compound, symmetry, case, functional, remark, "equilibrium activation energy of diffusion by Ru vacancies, from its most stable site (Ru-rich) [eV]", "equilibrium activation energy of diffusion by Ru vacancies, from its most stable site (Al-rich) [eV]"
ruthenium aluminide (RuAl), Pm-3m, "Pd in solid solution, rich limits set by the pure elements or spontaneous vacancies, ignoring other compounds", PBEsol on r2SCAN geometries, the same calculation in r2SCAN missed its lab check, 4.10, 2.85